Within DFT (r2SCAN), ZnTi4N2 in Cmcm is found to have a mean atomic volume of 12.3 Å³ per atom.
H4O10USe2 in P2_1/c was studied in r2SCAN+D4, where its magnetic moment equals 0.00 μB per atom.